Simulation summary

Task: estimate the HSE06 ΔSCF on r2SCAN+rVV10 geometries result for a C atom (in C2H6In; bonded to 3 H and In; one of 2 alike) of the adsorbed product of the step S-H* + InMe3 → S-InMe2* + CH4 on zinc-blende ZnS(110), with one H2S for each top Zn, a third of them split into SH and H (coverage 0.82 per nm²) (remark: not checked against measurements; the surface is metastable, as it has a lower form; the product may have lower forms).
Answer: C 1s core-level shift relative to C bonded to 3 H and In in gas-phase InMe3 -0.83 eV

Q: What does HSE06 ΔSCF on r2SCAN+rVV10 geometries give for a C atom (in C2H6GaO3; bonded to 3 H and Ga) of the adsorbed product of the step O-GaMe2* + O3 → O-GaMe(OOOMe)* (earlier: GaMe3 binds at O-H and loses Me as CH4) on (101)-oriented α-cristobalite SiO$_{2}$ with a single-silanol surface concentration of 4.9 × 10¹⁴ cm⁻² (adsorbate coverage of 0.61 per nm²) (remark: not checked against measurements; the product may have lower forms)?
A: The C 1s core-level shift relative to C bonded to 3 H and Ga in gas-phase GaMe3 is 0.26 eV.

Q: What does PBEsol ΔSCF on r2SCAN+rVV10 geometries give for a C atom (in C6H17HfN2O; bonded to 2 H, N and C; one of 2 alike) of the adsorbed product of the step O-Hf(NEtMe)3* + H2O → O-Hf(NEtMe)2(OH)* + HNEtMe (earlier: Hf(NEtMe)4 binds at O-H and loses NEtMe as HNEtMe) on hydroxylated monoclinic ZrO$_{2}$ (-111) facet with 4.5 μ-OH groups per nm² (adsorbate coverage of 0.75 per nm²) (remark: not checked against measurements; the product may have lower forms)?
A: The C 1s binding energy shift relative to C bonded to 2 H, N and C in gas-phase Hf(NEtMe)4 is -0.48 eV.

Q: What does PBEsol ΔSCF on r2SCAN+rVV10 geometries give for a C atom (in a molecule with no bond to the surface; bonded to 2 N) of intact adsorbed 1,3-dimethylimidazol-2-ylidene on hydroxyl-covered (0001) face of alpha-Al$_{2}$O$_{3}$ bearing 15.3 bridged OH groups per square nanometre (adsorbate coverage of 0.73 per nm²) (remark: not checked against measurements)?
A: The C 1s binding energy shift with respect to the C atom bonded to 2 N in IMe vapour is -0.25 eV.

Task: estimate the PBEsol ΔSCF on r2SCAN+rVV10 geometries result for a C atom (in C11H10Co2O5; bonded to 2 C and 2 Co) of the adsorbed product of the step CCTBA → CO* + C11H10Co2O5* (CCTBA dissociates at its Co-C bond) on bare TiN(100) (coverage 0.86 per nm²) (remark: not checked against measurements; the product may have lower forms; a charge-transfer final state, so the main line may lie higher).
Answer: core-level C 1s binding-energy shift (relative to C bonded to 2 C and 2 Co in gaseous CCTBA, after adding the adsorbate-free surface's work function) -3.15 eV

Task: estimate the r2SCAN ΔSCF on r2SCAN+rVV10 geometries result for a C atom (bonded to 2 H, N and C; one of 6 alike) of intact adsorbed Ta(NtBu)(NEt2)3 on clean Ru(0001) (adsorbate coverage of 0.63 per nm²) (remark: not checked against measurements).
Answer: core-level C 1s binding-energy shift (relative to C bonded to 2 H, N and C in gaseous Ta(NtBu)(NEt2)3, a mean over 6 such atoms, after adding the adsorbate-free surface's work function) -0.25 eV, initial-state part of the C 1s shift (relative to C bonded to 2 H, N and C in gaseous Ta(NtBu)(NEt2)3, a mean over 6 such atoms, after adding the adsorbate-free surface's work function) 1.62 eV and final-state (screening) part of the C 1s shift (relative to C bonded to 2 H, N and C in gaseous Ta(NtBu)(NEt2)3, a mean over 6 such atoms, after adding the adsorbate-free surface's work function) -1.87 eV

Task: estimate the r2SCAN ΔSCF on r2SCAN+rVV10 geometries result for a C atom (bonded to 3 H and C; one of 4 alike) of intact adsorbed Hf(NEtMe)4 on clean Cu(111) (adsorbate coverage of 0.67 per nm²) (remark: not checked against measurements; the hole is probably overscreened in this small cell; a charge-transfer final state, so the main line may lie higher).
Answer: core-level C 1s binding-energy shift (relative to C bonded to 3 H and C in gaseous Hf(NEtMe)4, after adding the adsorbate-free surface's work function) 0.46 eV and final-state (screening) part of the C 1s shift (relative to C bonded to 3 H and C in gaseous Hf(NEtMe)4, after adding the adsorbate-free surface's work function) -0.88 eV

Q: What does RPBE ΔSCF on r2SCAN+rVV10 geometries give for a C atom (bonded to 3 H and C; 2.7 Å above the adsorbate-free surface's top heavy atom) of intact adsorbed W(NtBu)2(NMe2)2 on bare (001) surface of C54-TiSi$_{2}$ (adsorbate coverage of 0.64 per nm²) (remark: not checked against measurements; the thin slab distorts; the surface is metastable, as it has a lower form; partly dissociated, with a bond stretched by over 18%; a bond of the surface opens)?
A: The core-level C 1s binding-energy shift (relative to C bonded to 3 H and C in gaseous W(NtBu)2(NMe2)2, after adding the adsorbate-free surface's work function) is -1.24 eV.